- polar orthorhombic (Pca21) HfO2 with Y on 6.25% of the cation sites and Ta on 6.25% of the cation sites, Hf28Y2Ta2O64 SQS supercell, one configuration, matched to the polar phase's (001) plane at -2% biaxial strain, own lowest-energy orientation: DFT (PBEsol) (remark: not checked against measurements) minimum pseudocubic lattice parameter 4.929 Å, pseudocubic lattice parameter bpc, with apc ≤ bpc ≤ cpc 5.130 Å, longest pseudocubic lattice constant 5.253 Å
- Nd-substituted polar orthorhombic ZrO2 with Nd on 6.25% of cation sites and 1.56% of the O sites vacant to compensate it, Zr30Nd2O63 SQS supercell, one configuration, matched to the polar phase's (001) plane at -2% biaxial strain, own lowest-energy orientation: DFT (LDA) (remark: not checked against measurements) minimum pseudocubic lattice parameter 4.938 Å, pseudocubic lattice parameter bpc, with apc ≤ bpc ≤ cpc 5.129 Å, longest pseudocubic lattice constant 5.258 Å
- P21/c monoclinic phase of ZrO2 with Al dopants at 12.5% of cation sites and charge-neutralizing O vacancies at 3.12% of sites, Zr28Al4O62 SQS supercell, one configuration, matched to the polar phase's (111) plane at +2% biaxial strain, own lowest-energy orientation: DFT (PBEsol) (remark: not checked against measurements) minimum pseudocubic lattice parameter 4.913 Å, pseudocubic lattice parameter bpc, with apc ≤ bpc ≤ cpc 5.103 Å, longest pseudocubic lattice constant 5.325 Å
- Sn-substituted ZrO2 with the tetragonal P42/nmc structure and an Sn cation fraction of 6.25%, Zr30Sn2O64 SQS supercell, one configuration, matched to the polar phase's (111) plane at -2% biaxial strain, own lowest-energy orientation: DFT (LDA) (remark: not checked against measurements) minimum pseudocubic lattice parameter 5.013 Å, pseudocubic lattice parameter bpc, with apc ≤ bpc ≤ cpc 5.020 Å, longest pseudocubic lattice constant 5.119 Å
- t-phase HfO2 (P42/nmc) with 18.8% Eu (cation-site basis) and 4.69% compensating O vacancies (O-site basis), cell and ions relaxed to zero stress, single Hf26Eu6O61 SQS cell: DFT (LDA) (remark: not checked against measurements; the tetragonal cell is distorted, and is tetragonal only on average; nearer to cubic than to tetragonal) minimum pseudocubic lattice parameter 5.083 Å, pseudocubic lattice parameter bpc, with apc ≤ bpc ≤ cpc 5.088 Å, longest pseudocubic lattice constant 5.104 Å
- antipolar orthorhombic (Pbca) ZrO2 with Ce on 12.5% of the cation sites, clamped to the polar phase's (001) plane at +2% biaxial strain, in its own lowest orientation, one quasi-random Zr28Ce4O64 cell: r2SCAN+rVV10 (remark: not checked against measurements) minimum pseudocubic lattice parameter 5.005 Å, pseudocubic lattice parameter bpc, with apc ≤ bpc ≤ cpc 5.215 Å, longest pseudocubic lattice constant 5.413 Å
- non-polar orthorhombic (Pbcn) Hf0.5Zr0.5O2 with Mg on 3.12% of the cation sites and W on 3.12% of the cation sites, stress-free, one quasi-random Hf15Zr15MgWO64 cell: DFT (PBEsol) (remark: not checked against measurements) minimum pseudocubic lattice parameter 4.930 Å, pseudocubic lattice parameter bpc, with apc ≤ bpc ≤ cpc 5.194 Å, longest pseudocubic lattice constant 5.692 Å